{"compound": "BaAgSbSe3", "space_group": "C2/c", "method": "r2SCAN+rVV10", "hole mass (at 5° from c) [m_e]": 1.0, "hole mass (at 5° from the normal to the bc plane) [m_e]": 1.8, "hole mass (along b) [m_e]": 1.9}
{"compound": "C4H6CdClN2O4P", "space_group": "P-1", "method": "r2SCAN+rVV10", "hole mass (at 9° from [1−10]) [m_e]": 1.8, "hole mass (at 20° from a) [m_e]": 5.1, "hole mass (normal to the ab plane) [m_e]": 12}
{"compound": "CsBePuS3", "space_group": "P21/m", "method": "r2SCAN+rVV10", "hole mass (along b) [m_e]": 2.0}
{"compound": "InBr2Cl", "space_group": "C2", "method": "r2SCAN+rVV10", "hole mass (along [101]) [m_e]": 0.72, "hole mass (along b) [m_e]": 3.2, "hole mass (along [10−1]) [m_e]": 8.0}
{"compound": "C18H22N2O6", "space_group": "C2", "method": "r2SCAN+rVV10", "hole mass (along b) [m_e]": 2.5, "hole mass (along a) [m_e]": 3.3, "hole mass (normal to the ab plane) [m_e]": 20}
{"compound": "ZrSnSeS3", "space_group": "Pmn21", "method": "r2SCAN+rVV10", "hole mass (along c) [m_e]": 0.44, "hole mass (along a) [m_e]": 2.9, "hole mass (along b) [m_e]": 3.5}
{"compound": "ordered SrI0.5Br1.5", "space_group": "R-3m", "method": "r2SCAN+rVV10", "hole mass (in the ab plane) [m_e]": 1.8, "hole mass (along c) [m_e]": 0.71}
{"compound": "C13H17ClN4O4", "space_group": "P21", "method": "r2SCAN+rVV10", "hole mass (normal to the bc plane) [m_e]": 3.3, "hole mass (along c) [m_e]": 20}
{"compound": "TlYZnS3", "space_group": "Cmcm", "method": "r2SCAN", "hole mass (along c) [m_e]": 0.69, "hole mass (along a) [m_e]": 0.91, "hole mass (along b) [m_e]": 1.8}
{"compound": "SrSbO2Br", "space_group": "Cmcm", "method": "r2SCAN", "hole mass (along a) [m_e]": 1.0, "hole mass (along c) [m_e]": 3.1}
{"compound": "brownmillerite Ca2Fe2O5", "method": "r2SCAN+U", "hole mass (along a) [m_e]": 0.45, "hole mass (along c) [m_e]": 0.62}
{"compound": "Gd4Cr4O11", "space_group": "P1", "method": "r2SCAN+U", "hole mass (at 2° from [1−10]) [m_e]": 0.86, "hole mass (at 13° from [11−1]) [m_e]": 15, "hole mass (at 12° from [111]) [m_e]": 29}
{"compound": "YCuO3", "space_group": "Pbcm", "method": "r2SCAN", "hole mass (along c) [m_e]": 1.1, "hole mass (along b) [m_e]": 1.4, "hole mass (along a) [m_e]": 2.8}
{"compound": "Rb3LiOsO4", "space_group": "C2/c", "method": "r2SCAN", "hole mass (along b) [m_e]": 22, "hole mass (along c) [m_e]": 43}
{"compound": "NaTlP2O6", "space_group": "C2/c", "method": "r2SCAN", "hole mass (at 9° from the normal to the ab plane) [m_e]": 1.4, "hole mass (at 9° from a) [m_e]": 3.3, "hole mass (along b) [m_e]": 13}
{"compound": "Rb3InNp2S6", "space_group": "C2/m", "method": "r2SCAN+rVV10", "hole mass (along a) [m_e]": 1.4, "hole mass (along b) [m_e]": 1.4, "hole mass (normal to the ab plane) [m_e]": 21}
{"compound": "Li4DyEr3S8", "space_group": "R-3m", "method": "r2SCAN", "hole mass (in the ab plane) [m_e]": 2.1, "hole mass (along c) [m_e]": 0.45}
{"compound": "TlBiGeS3", "space_group": "P21/m", "method": "r2SCAN+rVV10", "hole mass (along b) [m_e]": 0.27, "hole mass (at 15° from [10−1]) [m_e]": 1.1, "hole mass (at 14° from [101]) [m_e]": 2.4}
{"compound": "Na5InS4", "space_group": "P21/m", "method": "r2SCAN", "hole mass (at 3° from the normal to the bc plane) [m_e]": 0.47, "hole mass (at 3° from c) [m_e]": 2.7, "hole mass (along b) [m_e]": 2.9}
{"compound": "NdSmCl3", "space_group": "C2/m", "method": "r2SCAN+rVV10", "hole mass (at 5° from a) [m_e]": 1.7, "hole mass (along b) [m_e]": 1.9, "hole mass (at 5° from the normal to the ab plane) [m_e]": 12}
{"compound": "K2MgPu2Se6", "space_group": "C2/m", "method": "r2SCAN+rVV10", "hole mass (at 4° from a) [m_e]": 1.4, "hole mass (along b) [m_e]": 4.1, "hole mass (at 4° from the normal to the ab plane) [m_e]": 14}
{"compound": "CaWON2", "space_group": "P1", "method": "r2SCAN", "hole mass (at 10° from [1−10]) [m_e]": 1.8, "hole mass (at 10° from [110]) [m_e]": 4.7, "hole mass (at 14° from the normal to the ab plane) [m_e]": 8.8}
{"compound": "(NH4)2Ni(H2P2O7)2·2H2O", "space_group": "P-1", "method": "r2SCAN+U+rVV10", "hole mass (at 7° from b) [m_e]": 10, "hole mass (at 16° from the normal to the ab plane) [m_e]": 32}
{"compound": "Ag2PbFeF8", "space_group": "P2/m", "method": "r2SCAN+U", "hole mass (at 17° from [101]) [m_e]": 3.5, "hole mass (along b) [m_e]": 8.2, "hole mass (at 20° from a) [m_e]": 22}
{"compound": "TlGaI4", "space_group": "P21/c", "method": "r2SCAN+rVV10", "hole mass (along b) [m_e]": 2.4, "hole mass (along a) [m_e]": 2.6, "hole mass (normal to the ab plane) [m_e]": 4.4}
{"compound": "C18H8O2S2", "space_group": "P21/c", "method": "r2SCAN+rVV10", "hole mass (along a) [m_e]": 1.1, "hole mass (along b) [m_e]": 1.1}
{"compound": "CsGaCr2O8", "space_group": "C2/m", "method": "r2SCAN", "hole mass (along b) [m_e]": 1.5, "hole mass (at 9° from a) [m_e]": 7.5, "hole mass (at 9° from the normal to the ab plane) [m_e]": 41}
{"compound": "K2RuTe3O12", "space_group": "R-3m", "method": "r2SCAN", "hole mass (in the ab plane) [m_e]": 6.1, "hole mass (along c) [m_e]": 21}
{"compound": "Sr3CoScO6", "space_group": "R-3c", "method": "r2SCAN+U", "hole mass (in the ab plane) [m_e]": 4.0, "hole mass (along c) [m_e]": 3.3}
{"compound": "C3H5N9O3", "space_group": "P21", "method": "r2SCAN+rVV10", "hole mass (along b) [m_e]": 28, "hole mass (at 29° from the normal to the bc plane) [m_e]": 30, "hole mass (at 6° from [10−1]) [m_e]": 41}
{"compound": "Nd3TaO7", "space_group": "Cmcm", "method": "r2SCAN", "hole mass (along b) [m_e]": 1.1, "hole mass (along a) [m_e]": 2.4, "hole mass (along c) [m_e]": 4.9}
{"compound": "AlTe", "space_group": "R-3m", "method": "r2SCAN+rVV10", "hole mass (in the ab plane) [m_e]": 1.3, "hole mass (along c) [m_e]": 0.17}